rSCAN gives Ag2CuIn [Imm2] (remark: doubtful: it includes the strain energy of another functional's geometry) an E_f of 0.02 eV per atom. DFT-PBEsol gives Lu2AuZn [Pm] (same cell size and shape as Y2AuZn) a mean density of states in a window of roughly ±0.2 eV centred on EF of 0.661 states/eV per atom, an average Fermi velocity of 3.549 10⁵ m/s, a Drude plasma energy ħω_p averaged over directions of 3.607 eV and a directionally averaged resistivity–mean free path product of 16.60 10⁻¹⁶ Ω m². DFT (LDA) predicts that Ga2TeSe [Pm] has an E_f of -0.44 eV per atom. PBEsol+DMFT gives PtPd2In [P4/mmm] a largest long-lived d-shell local moment in the paramagnetic state of 0.037 Bohr magnetons, a highest instantaneous on-site magnetic moment of the d electrons of 0.714 Bohr magnetons and a ratio of the quasiparticle effective mass to the band mass of 1.033. DFT-PBEsol predicts that MgCd2S2Te [P3m1] (at 6 GPa) has a volume per atom of 24.5 Å3/atom. vdW-DF-cx gives Rh2Ir [Immm] a volume per atom of 13.8 Å3/atom. DFT (LDA) predicts that Cs3CuF6 [P-1] (at 4 GPa) has a net magnetization of 0.20 μB per atom. MACE-MPA-0 (machine-learned potential) predicts that Ba3Au2Cd2As4 [P-3m1] has an E_f of -0.80 eV per atom.